1. cleavage of the Si–O bond by H₃PO₄ in water for the Si(OSiH₃)₃-OSiH₃ cluster model of SiO₂, 3 further explicit waters, etchant at 1 mol/L, an alternative to the lowest path found, associative path: r2SCAN-D4/SMD//B3LYP-D4 (remark: this method missed its lab check) Gibbs energy barrier at 25 °C (largest rise from the reactants or any minimum reached first) 74.6 kJ/mol
2. aqueous oxidation of the Si-Si bond of Si(GeH3)2(OH)-SiH3 (a cluster model of SiGe) by HO2⁻, 3 further explicit waters, etchant at 1 mol/L, multistep oxidation: ωB97M-V/C-PCM//B3LYP-D4 (remark: this method missed its lab check) Gibbs energy barrier at 25 °C (largest rise from the reactants or any minimum reached first) 39.8 kJ/mol, log10 of the Eyring rate per bond in s⁻¹ (25 °C, 1 mol/L of etchant) 5.8
3. aqueous oxidation of the Si-Si bond of SiH2(OH)-Si(SiH3)2GeH3 (a cluster model of SiGe) by HO2⁻, 3 further explicit waters, etchant at 1 mol/L, multistep oxidation: r2SCAN-D4/SMD//B3LYP-D4 (remark: this method missed its lab check) Gibbs energy barrier at 25 °C (largest rise from the reactants or any minimum reached first) 30.0 kJ/mol, log10 of the Eyring rate per bond in s⁻¹ (25 °C, 1 mol/L of etchant) 7.5
4. aqueous cleavage of the Si-H bond of Si(SiH3)3-H (a cluster model of silicon) by HF2⁻ with NH4⁺, 3 further explicit waters, etchant at 1 mol/L, its parts already together, associative path: ωB97M-V/C-PCM//B3LYP-D4 (remark: this method missed its lab check) Gibbs energy barrier at 25 °C (largest rise from the reactants or any minimum reached first) 94.4 kJ/mol, log10 of the Eyring rate per bond in s⁻¹ (25 °C, 1 mol/L of preassociated etchant) -3.7
5. cleavage of the Si–O bond by HCl in water for the SiF₃-OSiH₃ cluster model of SiO₂, 3 further explicit waters, etchant at 1 mol/L, its parts already together, associative path: LC-ωPBE-D3(BJ)/SMD//B3LYP-D4 (remark: this method missed its lab check) Gibbs energy barrier at 25 °C (largest rise from the reactants or any minimum reached first) 76.5 kJ/mol, log10 of the Eyring rate per bond in s⁻¹ (25 °C, 1 mol/L of preassociated etchant) -0.6
6. reaction of HF with the arsenic-doped oxide model cluster SiF₃-OAs(OH)₂ in water that breaks the Si–O bond, 3 further explicit waters, etchant at 1 mol/L, an alternative to the lowest path found, associative path: r2SCAN-D4/SMD//B3LYP-D4 (remark: this method missed its lab check; a structure keeps a stray imaginary mode) Gibbs energy barrier at 25 °C (largest rise from the reactants or any minimum reached first) 33.6 kJ/mol
7. the aqueous cleavage of the Si-Si bond of SiH(OH)-SiH2 in the ring SiH(OH)(SiH2)4 (a cluster model of amorphous silicon) by water, 3 further explicit waters, in pure water, an alternative to the lowest path found, associative path: r2SCAN-D4/SMD//B3LYP-D4 (remark: this method missed its lab check) Gibbs energy barrier at 25 °C (largest rise from the reactants or any minimum reached first) 84.0 kJ/mol
8. the aqueous cleavage of the Sn-O bond of Sn(CH3)(OH)2-OSn(OH)2CH3 (a cluster model of a tin-oxo resist) by acid hydrolysis with H3O⁺, 3 further explicit waters, etchant at 1 mol/L, hydrolysis: r2SCAN-D4/SMD//B3LYP-D4 (remark: this method missed its lab check; rough, as its top isn't a saddle; the metal has fewer neighbors than in many solids, so may react far more easily than its film; the metal may hold too few waters; ωB97M-V's barriers on metals are below measured ones; forms with a further bridge, which can be much lower, were left out) Gibbs energy barrier at 25 °C (largest rise from the reactants or any minimum reached first) 13.0 kJ/mol, log10 of the Eyring rate per bond in s⁻¹ (25 °C, 1 mol/L of etchant) 10.5
9. neutral hydrolysis of the Si–H bond of SiGe in aqueous media (cluster model: SiH(GeH₃)F–H), 3 further explicit waters, in pure water, associative path: ωB97M-V/C-PCM//B3LYP-D4 (remark: this method missed its lab check) Gibbs energy barrier at 25 °C (largest rise from the reactants or any minimum reached first) 81.7 kJ/mol, log10 of the Eyring rate per bond in s⁻¹ (25 °C, in pure water) -1.5
10. aqueous cleavage of the Si-O bond of Si(OH)3-OPO(OH)2 (a cluster model of phosphosilicate glass) by water (helped by H3PO4), 3 further explicit waters, etchant at 1 mol/L, an alternative to the lowest path found, associative path: ωB97M-V/C-PCM//B3LYP-D4 (remark: this method missed its lab check) Gibbs energy barrier at 25 °C (largest rise from the reactants or any minimum reached first) 69.3 kJ/mol
11. Ge-Si bond oxidation in an aqueous medium with HO₂⁻ as the oxidant (SiGe represented by a Ge(SiH₃)(OH)₂-SiH₃ cluster), 2 further explicit waters, etchant at 1 mol/L, an alternative to the lowest path found, multistep oxidation: PBE0-D3(BJ)/SMD//B3LYP-D4 (remark: this method missed its lab check; rough, as a constrained structure stands in for a saddle; ωB97M-V's barriers for Ge and SiGe are far above those from measured etch rates) Gibbs energy barrier at 25 °C (largest rise from the reactants or any minimum reached first) 50.0 kJ/mol
12. aqueous Si(OSiH₃)₃–F + H2O reaction (Si–F cleavage assisted by H₃PO₄, cluster model of fluorinated SiO₂), 3 further explicit waters, etchant at 1 mol/L, associative path: PBE0-D3(BJ)/SMD//B3LYP-D4 (remark: this method missed its lab check) Gibbs energy barrier at 25 °C (largest rise from the reactants or any minimum reached first) 71.7 kJ/mol, log10 of the Eyring rate per bond in s⁻¹ (25 °C, 1 mol/L of etchant) 0.2
13. aqueous Al(OH)₂(H₂O)-NHAl(OH)₂(H₂O) + Cl⁻ reaction (Al–N cleavage, AlN cluster model), 3 further explicit waters, etchant at 1 mol/L, a path on which the metal first binds the new group: LC-ωPBE-D3(BJ)/SMD//B3LYP-D4 (remark: this method missed its lab check; the metal has fewer neighbors than in many solids, so may react far more easily than its film; the metal may hold too few waters; ωB97M-V's barriers on metals are below measured ones; forms with a further bridge, which can be much lower, were left out) Gibbs energy barrier at 25 °C (largest rise from the reactants or any minimum reached first) 56.7 kJ/mol, log10 of the Eyring rate per bond in s⁻¹ (25 °C, 1 mol/L of etchant) 2.9
14. aqueous cleavage of the Si-Si bond of SiH3-SiH3 (a cluster model of silicon) by HF2⁻ with NH4⁺, 3 further explicit waters, etchant at 1 mol/L, its parts already together, associative path: r2SCAN-D4/SMD//B3LYP-D4 (remark: this method missed its lab check) Gibbs energy barrier at 25 °C (largest rise from the reactants or any minimum reached first) 104.6 kJ/mol, log10 of the Eyring rate per bond in s⁻¹ (25 °C, 1 mol/L of preassociated etchant) -5.5
15. aqueous cleavage of the Hf-O bond of Hf(OH)3-OZr(OH)3 (a cluster model of doped or mixed HfO2) by HF2⁻, 3 further explicit waters, etchant at 1 mol/L, a path on which the metal first binds the new group: PBE0-D3(BJ)/SMD//B3LYP-D4 (remark: this method missed its lab check; the metal has fewer neighbors than in many solids, so may react far more easily than its film; the metal may hold too few waters; ωB97M-V's barriers on metals are below measured ones; forms with a further bridge, which can be much lower, were left out) Gibbs energy barrier at 25 °C (largest rise from the reactants or any minimum reached first) 54.4 kJ/mol, log10 of the Eyring rate per bond in s⁻¹ (25 °C, 1 mol/L of etchant) 3.3
16. the aqueous cleavage of the Ga-P bond of Ga(OH)2(H2O)-PH2 (a cluster model of GaP) by water, 2 further explicit waters, in pure water, hydrolysis: PBE0-D3(BJ)/SMD//B3LYP-D4 (remark: this method missed its lab check; the metal has fewer neighbors than in many solids, so may react far more easily than its film; the metal may hold too few waters; ωB97M-V's barriers on metals are below measured ones) Gibbs energy barrier at 25 °C (largest rise from the reactants or any minimum reached first) 57.8 kJ/mol, log10 of the Eyring rate per bond in s⁻¹ (25 °C, in pure water) 2.7
17. aqueous cleavage of the Si-O bond of Si(OSi(OH)3)2(OH)-OSi(OH)3 (a cluster model of SiO2) by water, 3 further explicit waters, in pure water, associative path: ωB97M-V/SMD//B3LYP-D4 (remark: this method missed its lab check) Gibbs energy barrier at 25 °C (largest rise from the reactants or any minimum reached first) 79.8 kJ/mol, log10 of the Eyring rate per bond in s⁻¹ (25 °C, in pure water) -1.2
18. hydrolysis of the Si–C bond in Si(OH)₃-CH₂SiH₃ (a cluster model of SiC or SiCO) by water in aqueous solution, 1 further explicit water, in pure water, direct path with no adduct: ωB97M-V/SMD//B3LYP-D4 (remark: this method missed its lab check) Gibbs energy barrier at 25 °C (largest rise from the reactants or any minimum reached first) 195.7 kJ/mol, log10 of the Eyring rate per bond in s⁻¹ (25 °C, in pure water) -21.5
19. the aqueous cleavage of the Si-H bond of Si(OSiH3)(SiH3)2-H (a cluster model of silicon's native oxide) by F⁻, 3 further explicit waters, etchant at 1 mol/L, associative path: ωB97M-V/C-PCM//B3LYP-D4 (remark: this method missed its lab check) Gibbs energy barrier at 25 °C (largest rise from the reactants or any minimum reached first) 89.1 kJ/mol, log10 of the Eyring rate per bond in s⁻¹ (25 °C, 1 mol/L of etchant) -2.8
20. Si(OH)₃-OSiH₃ + NH₂OH(aq) (Si–O cleavage, attack via the etchant's O, SiO₂ cluster model), 3 further explicit waters, etchant at 1 mol/L, associative path: PBE0-D3(BJ)/SMD//B3LYP-D4 (remark: this method missed its lab check) Gibbs energy barrier at 25 °C (largest rise from the reactants or any minimum reached first) 86.4 kJ/mol, log10 of the Eyring rate per bond in s⁻¹ (25 °C, 1 mol/L of etchant) -2.4
21. cleavage of the Y–O bond by HCl in water for the YF₂(H₂O)-OY(OH)₂(H₂O) cluster model of Y₂O₃, 3 further explicit waters, etchant at 1 mol/L, its parts already together, a path on which the metal first binds the new group: PBE0-D3(BJ)/SMD//B3LYP-D4 (remark: this method missed its lab check; rough, as its top isn't a saddle; the metal has fewer neighbors than in many solids, so may react far more easily than its film; the metal may hold too few waters; ωB97M-V's barriers on metals are below measured ones; forms with a further bridge, which can be much lower, were left out) Gibbs energy barrier at 25 °C (largest rise from the reactants or any minimum reached first) 34.3 kJ/mol, log10 of the Eyring rate per bond in s⁻¹ (25 °C, 1 mol/L of preassociated etchant) 6.8
22. aqueous-phase hydrolysis of the Ta-O linkage by H₃O⁺ in the TaO(OH)₂-OTaO(OH)₂ cluster representing Ta₂O₅, 4 further explicit waters, etchant at 1 mol/L, hydrolysis: ωB97M-V/SMD//B3LYP-D4 (remark: this method missed its lab check; the metal has fewer neighbors than in many solids, so may react far more easily than its film; the metal may hold too few waters; ωB97M-V's barriers on metals are below measured ones; forms with a further bridge, which can be much lower, were left out) Gibbs energy barrier at 25 °C (largest rise from the reactants or any minimum reached first) 71.0 kJ/mol, log10 of the Eyring rate per bond in s⁻¹ (25 °C, 1 mol/L of etchant) 0.4
23. oxidative attack of H₂O₂ together with NH₃ on the Si–Si bond of the silicon model cluster Si(SiH₃)F₂-SiH₃ in water, 3 further explicit waters, etchant at 1 mol/L, its parts already together, multistep oxidation: ωB97M-V/SMD//B3LYP-D4 (remark: this method missed its lab check) Gibbs energy barrier at 25 °C (largest rise from the reactants or any minimum reached first) 33.6 kJ/mol, log10 of the Eyring rate per bond in s⁻¹ (25 °C, 1 mol/L of preassociated etchant) 6.9
24. rupture of the Si–N linkage of Si(NH₂)₃-NHSiH₃, a molecular model of silicon nitride, by HF together with HCl in aqueous medium, 3 further explicit waters, etchant at 1 mol/L, its parts already together, a second alternative to the lowest path found, associative path: LC-ωPBE-D3(BJ)/SMD//B3LYP-D4 (remark: this method missed its lab check; ωB97M-V's Si-N barriers are far below those from measured etch rates) Gibbs energy barrier at 25 °C (largest rise from the reactants or any minimum reached first) 67.3 kJ/mol
25. the aqueous oxidation of the Ga-As bond of GaCl2(H2O)-AsH2 (a cluster model of GaAs) by H2O2, 3 further explicit waters, etchant at 1 mol/L, an alternative to the lowest path found, multistep oxidation: ωB97M-V/SMD//B3LYP-D4 (remark: this method missed its lab check; probably too high, as this functional overestimates saddles with a long O-O bond; the metal has fewer neighbors than in many solids, so may react far more easily than its film; the metal may hold too few waters; ωB97M-V's barriers on metals are below measured ones) Gibbs energy barrier at 25 °C (largest rise from the reactants or any minimum reached first) 109.3 kJ/mol
26. the aqueous cleavage of the Si-O bond of Si(OSiH3)2(OH)-OH (a cluster model of SiO2) by F⁻, 3 further explicit waters, etchant at 1 mol/L, associative path: ωB97M-V/SMD//B3LYP-D4 (remark: this method missed its lab check) Gibbs energy barrier at 25 °C (largest rise from the reactants or any minimum reached first) 87.6 kJ/mol, log10 of the Eyring rate per bond in s⁻¹ (25 °C, 1 mol/L of etchant) -2.6, log10 of the second-order Eyring rate constant per bond in L mol⁻¹ s⁻¹ (25 °C, dilute limit) -2.6
27. aqueous cleavage of the Sn-O bond of Sn(CH3)(OH)2-OSn(OH)2CH3 (a cluster model of a tin-oxo resist) by two HF, 3 further explicit waters, etchant at 1 mol/L, its parts already together, an alternative to the lowest path found, a path on which the metal first binds the new group: r2SCAN-D4/SMD//B3LYP-D4 (remark: this method missed its lab check; rough, as a constrained structure stands in for a saddle; the metal has fewer neighbors than in many solids, so may react far more easily than its film; the metal may hold too few waters; ωB97M-V's barriers on metals are below measured ones; forms with a further bridge, which can be much lower, were left out) Gibbs energy barrier at 25 °C (largest rise from the reactants or any minimum reached first) 42.3 kJ/mol
28. the aqueous cleavage of the Ga-O bond of Ga(OH)2(H2O)-OZn(OH)(H2O)2 (a cluster model of an oxide of In, Ga, Zn or Sn, such as IGZO or ITO) by HCl, 3 further explicit waters, etchant at 1 mol/L, its parts already together, a path on which the metal first binds the new group: ωB97M-V/C-PCM//B3LYP-D4 (remark: this method missed its lab check; the metal has fewer neighbors than in many solids, so may react far more easily than its film; the metal may hold too few waters; ωB97M-V's barriers on metals are below measured ones; forms with a further bridge, which can be much lower, were left out) Gibbs energy barrier at 25 °C (largest rise from the reactants or any minimum reached first) 41.4 kJ/mol, log10 of the Eyring rate per bond in s⁻¹ (25 °C, 1 mol/L of preassociated etchant) 5.5
29. aqueous cleavage of the Si-O bond of Si(OH)2-O in the ring Si(OH)2O(Si(OH)2O)3 (a cluster model of SiO2) by water (helped by H3PO4), 3 further explicit waters, etchant at 1 mol/L, an alternative to the lowest path found, associative path: r2SCAN-D4/SMD//B3LYP-D4 (remark: this method missed its lab check) Gibbs energy barrier at 25 °C (largest rise from the reactants or any minimum reached first) 89.0 kJ/mol
30. cleavage of the Zr–O bond by H₃PO₄ in water for the Zr(OH)₃-OZr(OH)₃ cluster model of ZrO₂, 3 further explicit waters, etchant at 1 mol/L, an alternative to the lowest path found, a path on which the metal first binds the new group: ωB97M-V/C-PCM//B3LYP-D4 (remark: this method missed its lab check; rough, as a constrained structure stands in for a saddle; the metal has fewer neighbors than in many solids, so may react far more easily than its film; the metal may hold too few waters; ωB97M-V's barriers on metals are below measured ones; forms with a further bridge, which can be much lower, were left out) Gibbs energy barrier at 25 °C (largest rise from the reactants or any minimum reached first) 109.6 kJ/mol
31. F⁻ attack on Ge(OH)₃-H in water with cleavage of the Ge–H bond, 3 further explicit waters, etchant at 1 mol/L, associative path: DLPNO-CCSD(T)/CBS//B3LYP-D4 plus ωB97M-V/SMD solvation (remark: this method missed its lab check; ωB97M-V's barriers for Ge and SiGe are far above those from measured etch rates) Gibbs energy barrier at 25 °C (largest rise from the reactants or any minimum reached first) 160.1 kJ/mol, log10 of the Eyring rate per bond in s⁻¹ (25 °C, 1 mol/L of etchant) -15.3
32. attack of HF(aq) that breaks the Si–N bond of Si(NH₂)₂F-NHSiH₃ (a cluster representing silicon nitride), 2 further explicit waters, etchant at 1 mol/L, an alternative to the lowest path found, associative path: ωB97M-V/SMD//B3LYP-D4 (remark: this method missed its lab check; the vibrations don't confirm a saddle; ωB97M-V's Si-N barriers are far below those from measured etch rates) Gibbs energy barrier at 25 °C (largest rise from the reactants or any minimum reached first) 54.7 kJ/mol